First-principles data

GGA-PBEsol run on CaSe2O5 (C2/c), neutral Cu interstitial, 32-atom cell finished: total spin magnetic moment of the cell = 1 μB
r²SCAN run on tetragonal Cu3PS4 (I-42m), As_P defect, 1 in 4 finished: median optical transition energy = 3.953 eV
PET-OMAD-S (machine-learned potential) run on Lu2C3N6 (R32) finished: bulk modulus B = 83 GPa
GGA-PBEsol run on rhombohedral intermetallic Co3AgCu3(11-20) surface (R3m), 3.8 Å film finished: magnetic moment = 0.8 μB/atom
GGA-PBEsol run on rhombohedral niobium tungsten boride (NbW2B6) (R-3m) finished: mean atomic volume = 9 Å3/atom
HSE06 run on Zr3RhPd2Al3 (P-62m) (remark: doubtful: it includes the strain energy of another functional's geometry) finished: formation enthalpy = -0.9 eV atom⁻¹
SevenNet-0 (machine-learned potential) run on orthorhombic intermetallic Mg2Ir2Al(100) surface (Immm), 5.8 Å film finished: surface energy = 1.4 J m⁻²
GGA-PBEsol run on monoclinic CdSbO2Cl(110) surface (P2_1/m), 9.9 Å film finished: calculated energy gap = 2.6 eV
r²SCAN run on monoclinic intermetallic Co2Pd2Ni5 (C2/m) finished: mean atomic volume = 12 Å3/atom
r²SCAN run on monoclinic lithium magnesium zirconium sulfide (Li2MgZrS4) (P2/m) finished: Debye temperature derived from elastic moduli = 447.9 K
r²SCAN run on Sr2AuAl (R3m), (11-20) surface, 6.7 Å film finished: mean distance to the closest neighbouring atom = 2.880 Å, z_max − z_min of the slab's atomic positions = 4.600 Å, shortest nearest-neighbor distance = 2.511 Å
GGA-PBEsol run on trigonal cadmium bismuth antimonide (CdBiSb) (P3m1), (11-20) face, 8.5 Å film finished: near-Fermi-level density of states (DOS, window half-width ≈ 0.2 eV) = 0.242 states/eV per atom